zinc aluminate spinel [Fd-3m, no. 227], -3% biaxial strain in the (110) plane, other dimensions held | DFT (LDA) | calculated VBM–CBM gap: 4.38 eV
ordered FrLiHgTe$_{1.5}$Se$_{0.5}$ [C2, no. 5] | DFT-PBEsol | hole eff. mass (directional harmonic avg.): 0.300 m0 | Voigt–Reuss–Hill shear modulus: 12.29 GPa | VRH Young's modulus: 30.99 GPa | max. Γ phonon freq. (computed cell): 279.8 1/cm | mixing enthalpy with respect to I-4m2 FrLiHgSe$_{2}$ and I-4m2 FrLiHgTe$_{2}$: 5.744 meV atom⁻¹ | Hill-averaged Poisson ratio: 0.261
TiCoAl2 [P4/mmm] | PET-OMat-S (machine-learned potential) | Voigt–Reuss–Hill shear modulus: 82.56 GPa | VRH Young's modulus: 204.7 GPa | stiffness matrix element C11: 212.8 GPa | stiffness matrix element C12: 69.58 GPa | stiffness matrix element C13: 104.5 GPa | stiffness matrix element C33: 196.3 GPa
Cs$_{2}$CdGeS$_{4}$ [I-4, no. 82] | SCAN | calculated E$_{g}$^dir: 2.548 eV
ordered In$_{0.6}$Al$_{0.4}$P$_{0.6}$Sb$_{0.4}$ [R3m, no. 160], on the lattice of In3Al2As3Sb2 | DFT (r2SCAN) | lowest zone-center optical phonon frequency (negative if imaginary): 33.55 1/cm
Sc$_{2}$In$_{2}$YN$_{5}$ [R3m, no. 160] | MN12-SX | calculated VBM–CBM gap: 2.33 eV
SrSnO$_{3}$ (strontium stannate) [Imma, no. 74], +1.5% shear strain between [010] and [100] | DFT-PBEsol | total energy per atom referenced to zero strain: 0.466 meV atom⁻¹ | shear stress σ$_{s}$: 0.764 GPa
Mg$_{2}$AuCu [P4/mmm, no. 123], on the lattice of Mg2AuAg | optB88-vdW | D(E) averaged from about 0.2 eV below to about 0.2 eV above E$_{F}$: 0.308 states/eV per atom | average electron speed at the Fermi level: 11.15 10⁵ m/s
InAl5AsSb5 [P3m1], at 6 GPa | B1WC | calculated VBM–CBM gap: 1.64 eV
ordered Sn$_{0.25}$Si$_{0.375}$Ge$_{0.375}$ [Pm, no. 6], +2% uniaxial strain along [001], other dimensions held | SevenNet-0 (machine-learned potential) (remark: without LO-TO splitting) | highest-frequency Γ mode without LO–TO splitting: 335 1/cm
ordered Ba$_{0.25}$Sr$_{0.5}$Ca$_{0.25}$Te [Cmmm, no. 65] | DFT (r2SCAN) | static k value: 11.1
Rh (rhodium) | DFT-PBEsol | incompressibility: 297 GPa; vs lab value: bulk modulus 270.4 GPa (298 K, isothermal)
InS (indium monosulfide) [R-3m, no. 166] | HSE06+D3(BJ) (remark: doubtful: it includes the strain energy of another functional's geometry) | formation enthalpy: -0.68 eV/atom; vs lab value: InS (Pnnm): formation enthalpy -33 kcal/mol (298 K)
HfNi$_{5}$ [Cmmm, no. 65] | PBEsol+SOC | D(E) averaged from about 0.2 eV below to about 0.2 eV above E$_{F}$: 1.021 states/eV per atom
CaYZn$_{4}$ [Immm, no. 71] | DFT (r2SCAN) | lattice parameter a: 4.426 Å | cell parameter along the b axis: 7.276 Å | c: 7.659 Å | theoretical density: 5.259 g/cm³ | average nearest-neighbor distance ⟨d$_{NN}$⟩: 2.732 Å
CuAl$_{5}$ [P2/m, no. 10] | DFT-PBEsol (remark: without LO-TO splitting) | highest-frequency Γ mode without LO–TO splitting: 347 1/cm